Calculated properties

According to transition-state theory on HSE06-D3(BJ)//r2SCAN+rVV10 with a CCSD(T) cluster correction, the etch step (*O)3Si(OH) + HF(g) + H2O(g) → (*O)3SiF + H2O(g) + H2O(g) (HF replacing OH, with H2O as the proton's relay) on amorphous SiO2 with a free OH density of 1.4 nm⁻² (at the Si that starts bonded to O at 1.62, O at 1.63, O at 1.65 and O at 1.66 Å, whose 1.62 Å bond breaks, 1.45 nm² cell) (remark: r2SCAN+rVV10 missed its lab check on barriers; one patch of a glass that a learned potential made; one site of one small amorphous model; the surface is metastable, as it has a lower form) has a log10 k (k in s⁻¹, reaction from the adsorbed state, 25 °C) of -1.8, a log10 k (k in s⁻¹, reaction from the adsorbed state, 250 °C) of 3.8 and a log10 k (k in s⁻¹, reaction from the adsorbed state, 600 °C) of 6.7. According to transition-state theory on HSE06-D3(BJ)//r2SCAN+rVV10, the reaction Ga(CH3)2* + H* → GaCH3* + CH4(g) (elimination from an adsorbed fragment; the group's CH3 leaves with the other site's H) at two bonded surface atoms (Ge-Ga(CH3)2 and Ge-H) on otherwise H-covered Ge(110) (1.36 nm² cell) (remark: not checked against measurements) has a log₁₀ of the first-order rate constant for barrier crossing at 300 °C, in s⁻¹ of -3.3, a log₁₀ of the first-order rate constant for barrier crossing at 400 °C, in s⁻¹ of -0.9 and a log₁₀ of the first-order rate constant for barrier crossing at 500 °C, in s⁻¹ of 0.9. At the transition-state theory on HSE06-D3(BJ)//r2SCAN+rVV10 with a ωB97M-V cluster correction level, the reaction N-H* + AlH3(NEtMe2) → N-AlH2(NEtMe2)* + H2 (first ligand exchange) on β-phase Si3N4(0001) at coverages of 6.0 NH2 nm⁻² and 6.0 NH nm⁻² (1.50 nm² cell) (remark: r2SCAN+rVV10 missed its lab check on barriers) shows a base-10 logarithm of the forward reaction rate constant (s⁻¹) from the adsorbed complex at 100 °C of -1.1, a base-10 logarithm of the forward reaction rate constant (s⁻¹) from the adsorbed complex at 200 °C of 1.9, a base-10 logarithm of the forward reaction rate constant (s⁻¹) from the adsorbed complex at 300 °C of 3.8 and a base-10 logarithm of the forward reaction rate constant (s⁻¹) from the adsorbed complex at 400 °C of 5.2. According to transition-state theory on r2SCAN+rVV10, the reaction Sb(CH3)3(g) → Sb(CH3)2* + CH3* (dissociative adsorption) at the two atoms of one dimer (bare Si and bare Si) on otherwise H-covered Si(001)-2×1 (2.36 nm² cell) (remark: this method missed its lab check on barriers) has a base-10 logarithm of the forward reaction rate constant (s⁻¹) from the adsorbed complex at 800 °C of 5.9 and a base-10 logarithm of the forward reaction rate constant (s⁻¹) from the adsorbed complex at 1000 °C of 6.9.